First-principles data

Compound & System & Functional & Remark & Result \\
\hline
pristine Co(0001) & surface Co atom (bonded to 9 Co, and to P of the adsorbate; 0.1 Å above the adsorbate-free surface's top heavy atom) beside intact adsorbed PH3, adsorbed at an areal density of 1.19/nm² & RPBE ΔSCF on r2SCAN+rVV10 geometries & its lab check passed, but had no case like this; its calibration, in a metal, may not carry over; at best metastable, as a reacted form is lower; about the mean of a spin-split line & Co 2p3/2 core-level binding energy relative to E$_F$ (calibrated against one experimental peak) 778.27 eV \\
bare (0001)-oriented β-Si$_3$N$_4$ surface & Co atom (bonded to 4 C and Co) of intact adsorbed dicobalt hexacarbonyl tert-butylacetylene, adsorbed at an areal density of 0.67/nm² & HSE06 ΔSCF on r2SCAN+rVV10 geometries & its lab check passed, but had no case like this; the surface is metastable, as it has a lower form; partly dissociated, with a bond stretched by over 18%; its calibration, in a metal, may not carry over; at best metastable, as a reacted form is lower; a bond of the surface opens; less sure for a transition metal in a compound & BE(Co 2p3/2) relative to E$_{vac}$ of the surface prior to adsorption (single-line experimental calibration) 786.42 eV \\
clean Si-Co-Si trilayer-terminated CoSi$_2$(111) & surface Co atom (bonded to 7 Si, and to Ti of the adsorbate; 0.5 Å below the adsorbate-free surface's top heavy atom) beside intact adsorbed TiI4, adsorbed at an areal density of 0.91/nm² & r2SCAN ΔSCF on r2SCAN+rVV10 geometries & its lab check passed, but had no case like this; partly dissociated, with a bond stretched by over 18%; its calibration, in a metal, may not carry over; at best metastable, as a reacted form is lower & Co 2p3/2 core-level binding energy relative to E$_F$ (calibrated against one experimental peak) 778.83 eV \\